- aqueous [Ba(C6H4O2)(H2O)6] complex, distorted dodecahedral, singlet, ligand bound by 2 phenolic O; ligand, in any protonation state: catecholate: ωB97M-V/SMD//B3LYP-D4 with no outer waters partial charge on Ba from IAO population analysis 1.84 e, q_IAO(cat) -1.72 e, average H2O ligand charge (IAO) -0.02 e, most positive IAO partial charge among the hydrogen atoms 0.424 e